Computed values

Compound  Space group  Case  Method  Result
Ge7C  #25  -  PBEsol  density of states within about 0.4 eV of the Fermi level 0.091 states/eV per atom; shear modulus (Hill average) 55.42 GPa; Young's modulus (Hill average) 135.2 GPa; Poisson's ratio (Hill average) 0.220; Vickers hardness (empirical estimate) 8.369 GPa
Ti3NbMn4  #47  vanadium-for-Ti substitution (14-fold site), sublattice concentration 1/12  HSE06  density of states within about 0.4 eV of the Fermi level 0.784 states/eV per atom
211 MAX phase Nb2AlC  -  -  mBEEF  density of states within about 0.4 eV of the Fermi level 0.362 states/eV per atom
Ti2SbS  #160  neutral Sb self-interstitial (Sb_i), simulation box of 52 atoms  HSE06  density of states within about 0.4 eV of the Fermi level 0.564 states/eV per atom
Zr5BSn3  P63/mcm  neutral Sn vacancy, 36-atom cell  HSE06  density of states within about 0.4 eV of the Fermi level 0.548 states/eV per atom
Ba2Cu6P3  P-62m  -  BEEF-vdW  density of states within about 0.4 eV of the Fermi level 0.232 states/eV per atom
δ′-niobium nitride  #194  Si-for-Nb substitution (Si_Nb), sublattice concentration 1/18  r2SCAN  density of states within about 0.4 eV of the Fermi level 0.235 states/eV per atom
ScAgGa  P-6m2  -  LDA  density of states within about 0.4 eV of the Fermi level 0.630 states/eV per atom
SrCu4As2  #136  Zn-for-Cu substitution (Zn_Cu), sublattice concentration 1/16  r2SCAN  density of states within about 0.4 eV of the Fermi level 0.237 states/eV per atom
CaMgPt2Al2  #164  In-for-Al substitution (In_Al), sublattice concentration 1/12  WC  density of states within about 0.4 eV of the Fermi level 0.370 states/eV per atom
SrY2Ag2Al7  R-3m  Ga substituting for Al (7-fold site), 1 in 28  HSEsol  density of states within about 0.4 eV of the Fermi level 0.322 states/eV per atom
TiNbCN  P4mm  neutral Ti vacancy (next to 5 C and 1 N), 32-atom cell  OFR2  density of states within about 0.4 eV of the Fermi level 0.353 states/eV per atom